Simulation summary

| Formula | Case | Method | Remark | Result |
|---|---|---|---|---|
| Ru(0001), with a full layer of H in fcc hollows | C atom (in C4H9O; bonded to 2 H, O and C) of reacted butanal (turned into C4H9O (with H from the slab, on Ru)), coverage 0.99 per nm² | r2SCAN on r2SCAN+rVV10 geometries | other products may be lower | Bader charge of C (ground state) 0.47 e; Bader charge of C (with the core hole, counting its charge) -0.61 e; adsorbate's gain of Bader electrons with the core hole (which overstates the charge transfer) 0.44 |
| Ir(111)-(2×2) with 0.25 ML of O in fcc sites | C atom (bonded to 2 H, C and Al; one of 3 alike) of intact adsorbed AlEt3, at a coverage of 0.98/nm² | r2SCAN on r2SCAN+rVV10 geometries | at best metastable, as a reacted form is lower | Bader charge of C (ground state) -0.59 e; Bader charge of C (with the core hole, counting its charge) -1.31 e; adsorbate's gain of Bader electrons with the core hole (which overstates the charge transfer) 0.47 |
| non-crystalline SiO2 carrying 4.1 OH per nm² of surface | C atom (in a molecule with no bond to the surface; bonded to H, O and C) of intact adsorbed butanal, at a coverage of 0.69/nm² | r2SCAN on r2SCAN+rVV10 geometries | one small patch, and a learned potential made the glass; the surface is metastable, as it has a lower form; at best metastable, as a reacted form is lower | Bader charge of C (ground state) 0.91 e |
| non-crystalline HfO2 carrying 6.7 OH per nm² of surface | C atom (in C8H25HfN4; bonded to 3 H and N; one of 8 alike) of reacted Hf(NMe2)4 (turned into C8H25HfN4 (with H from the slab, on Hf and O)), at a coverage of 0.84/nm² | r2SCAN on r2SCAN+rVV10 geometries | one small patch, and a learned potential made the glass; other products may be lower | Bader charge of C (ground state) 0.40 e; Bader charge of C (with the core hole, counting its charge) -0.74 e; adsorbate's gain of Bader electrons with the core hole (which overstates the charge transfer) 0.12; range of the initial-state C 1s shifts over the like atoms (highest less lowest) 0.63 eV |